a-In–Ga–Zn–O with cation ratio In:Ga:Zn = 10:1:1, O atom (bonded to 3 In at 2.01 to 2.17 Å), quenched sample no. 3, free of defects by LAK on r²SCAN geometries (remark: such values missed their lab check; a learned potential made the glass) -> C_Q (e²qQ/h) of ¹⁷O 5.10 MHz
InGaZnO4 (amorphous, low density, 4.75 g/cm³), O atom (bonded to 2 Ga and 1 Zn; 3.38 Å from the defect) at an O vacancy holding two H (charge +2; as one H on metal and a hydroxyl; the missing O was bonded to 2 In and 1 Zn; nearest metals In at 2.0 Å, Zn at 2.5 Å, Zn at 2.8 Å, Zn at 3.7 Å and Ga at 4.0 Å) by LAK on r²SCAN geometries (remark: such values missed their lab check; a learned potential made the glass; includes a lasting rearrangement of the glass) -> C_Q (e²qQ/h) of ¹⁷O 3.94 MHz
amorphous In-Ga-Zn oxide (In:Ga:Zn = 1:3:6), O atom (bonded to 1 In, 1 Ga and 2 Zn; 2.45 Å from the defect) at an O vacancy holding one H (charge +1; as H on metal; the missing O was bonded to 2 Ga and 2 Zn; nearest metals Ga at 1.8 Å, Ga at 2.3 Å, Zn at 2.3 Å, Zn at 2.5 Å and Zn at 3.2 Å) by LAK on r²SCAN geometries (remark: such values missed their lab check; a learned potential made the glass) -> C_Q (e²qQ/h) of ¹⁷O 3.46 MHz
a-In–Ga–Zn–O with cation ratio In:Ga:Zn = 1:3:2, O atom (bonded to 1 In and 2 Ga; 3.77 Å from the defect) at interstitial H (charge -1; as H on metal; nearest metals Ga at 1.6 Å, Zn at 1.8 Å, Ga at 3.0 Å, Ga at 3.3 Å and Zn at 3.4 Å) by HSE06 on r²SCAN geometries (remark: such values missed their lab check; a learned potential made the glass; usually not the lowest form at this charge) -> C_Q (e²qQ/h) of ¹⁷O 5.39 MHz
a-In–Ga–Zn–O with cation ratio In:Ga:Zn = 4:2:3, O atom (bonded to 2 In and 2 Zn; 3.64 Å from the defect) at interstitial H (charge +1; as a hydroxyl; nearest metals Zn at 2.4 Å, Zn at 2.5 Å, Ga at 2.6 Å, In at 2.7 Å and In at 2.8 Å) by HSE06 on r²SCAN geometries (remark: such values missed their lab check; a learned potential made the glass) -> C_Q (e²qQ/h) of ¹⁷O 2.44 MHz
amorphous In-Ga-Zn oxide (In:Ga:Zn = 2:1:1), O atom (bonded to 3 In and 1 Zn at 2.12 to 2.37 Å), defect-free, quenched sample 5 by LAK on r²SCAN geometries (remark: such values missed their lab check; a learned potential made the glass) -> C_Q (e²qQ/h) of ¹⁷O -3.01 MHz
a-In–Ga–Zn–O with cation ratio In:Ga:Zn = 1:2:1, O atom (bonded to 1 In, 1 Ga and 1 Zn; 1.69 Å from the defect) at interstitial H (charge -1; as a hydroxyl; nearest metals Zn at 2.3 Å, Zn at 2.4 Å, Ga at 2.5 Å, In at 2.7 Å and In at 3.0 Å) by r²SCAN (remark: such values missed their lab check; a learned potential made the glass; metals trap two of the electrons, and in HSE06 such forms are almost never as stable as charge +1) -> C_Q (e²qQ/h) of ¹⁷O 5.51 MHz, asymmetry parameter of the nuclear quadrupole interaction 0.44
amorphous indium-zinc oxide (5:1 In:Zn), O atom (bonded to 3 In; 2.97 Å from the defect) at an O vacancy holding one H (charge +1; as H on metal; the missing O was bonded to 3 In; nearest metals In at 2.1 Å, In at 2.3 Å, In at 2.5 Å, In at 3.1 Å and In at 3.2 Å) by r²SCAN (remark: such values missed their lab check; a learned potential made the glass) -> C_Q (e²qQ/h) of ¹⁷O 4.26 MHz, asymmetry parameter of the nuclear quadrupole interaction 0.82
a-In–Ga–Zn–O with cation ratio In:Ga:Zn = 1:1:4, O atom (bonded to 1 In and 3 Zn at 1.96 to 2.22 Å), quenched sample no. 2, free of defects by r²SCAN with semicore states (remark: such values missed their lab check; a learned potential made the glass) -> C_Q (e²qQ/h) of ¹⁷O -2.94 MHz
a-In–Ga–Zn–O with cation ratio In:Ga:Zn = 1:4:1, O atom (bonded to 3 Ga; 2.74 Å from the defect) at an O vacancy holding two H (charge 0; as two H on metals; the missing O was bonded to 1 In and 2 Ga; nearest metals Ga at 2.1 Å, Ga at 2.4 Å, In at 2.5 Å, Ga at 2.9 Å and Ga at 3.3 Å) by HSE06 on r²SCAN geometries (remark: such values missed their lab check; a learned potential made the glass) -> C_Q (e²qQ/h) of ¹⁷O 5.61 MHz
amorphous Ga-Zn oxide (Ga:Zn = 1:1), O atom (bonded to 2 Ga and 1 Zn; 3.15 Å from the defect) at an O vacancy holding one H (charge +1; as H on metal; the missing O was bonded to 2 Ga and 2 Zn; nearest metals Ga at 1.8 Å, Zn at 2.0 Å, Ga at 2.5 Å, Zn at 2.7 Å and Zn at 2.9 Å) by r²SCAN (remark: such values missed their lab check; a learned potential made the glass) -> C_Q (e²qQ/h) of ¹⁷O 5.30 MHz, asymmetry parameter of the nuclear quadrupole interaction 0.74
a-In–Ga–Zn–O with cation ratio In:Ga:Zn = 5:1:6, O atom (bonded to 2 In and 1 Zn; 2.56 Å from the defect) at interstitial H (charge -1; as H on metal; nearest metals In at 2.1 Å, In at 2.2 Å, In at 2.2 Å, In at 2.9 Å and Zn at 2.9 Å) by HSE06 on r²SCAN geometries (remark: such values missed their lab check; a learned potential made the glass; usually not the lowest form at this charge) -> C_Q (e²qQ/h) of ¹⁷O 5.59 MHz
a-In–Ga–Zn–O with cation ratio In:Ga:Zn = 3:1:2, O atom (bonded to 1 In, 1 Ga and 2 Zn at 1.89 to 2.14 Å), quenched sample no. 5, free of defects by r²SCAN (remark: such values missed their lab check; a learned potential made the glass) -> C_Q (e²qQ/h) of ¹⁷O 2.71 MHz, asymmetry parameter of the nuclear quadrupole interaction 0.63
a-In2O3, O atom (bonded to 3 In; 2.75 Å from the defect) at an O vacancy holding one H (charge +1; as H on metal; the missing O was bonded to 3 In; nearest metals In at 2.1 Å, In at 2.3 Å, In at 3.1 Å, In at 3.7 Å and In at 3.9 Å) by LAK on r²SCAN geometries (remark: such values missed their lab check; a learned potential made the glass; includes a lasting rearrangement of the glass) -> C_Q (e²qQ/h) of ¹⁷O 3.73 MHz
a-In–Ga–Zn–O with cation ratio In:Ga:Zn = 3:1:1, O atom (bonded to 1 In, 1 Ga and 1 Zn; 1.50 Å from the defect) at interstitial H (charge -1; as a hydroxyl; nearest metals Zn at 2.5 Å, Ga at 2.5 Å, Zn at 2.5 Å, In at 2.6 Å and In at 2.8 Å) by r²SCAN (remark: such values missed their lab check; a learned potential made the glass; it may ionize in a larger cell; metals trap two of the electrons, and in HSE06 such forms are almost never as stable as charge +1; includes a lasting rearrangement of the glass) -> C_Q (e²qQ/h) of ¹⁷O 4.11 MHz, asymmetry parameter of the nuclear quadrupole interaction 0.75
a-In–Ga–Zn–O with cation ratio In:Ga:Zn = 1:1:2, O atom (bonded to 2 In and 1 Zn; to 3 In without the defect; 2.62 Å from the defect) at interstitial H (charge -1; as a hydroxyl; nearest metals Zn at 2.4 Å, Zn at 2.5 Å, Zn at 2.6 Å, In at 2.8 Å and Zn at 3.1 Å) by r²SCAN (remark: such values missed their lab check; a learned potential made the glass; it may ionize in a larger cell; metals trap two of the electrons, and in HSE06 such forms are almost never as stable as charge +1) -> C_Q (e²qQ/h) of ¹⁷O 5.23 MHz, asymmetry parameter of the nuclear quadrupole interaction 0.64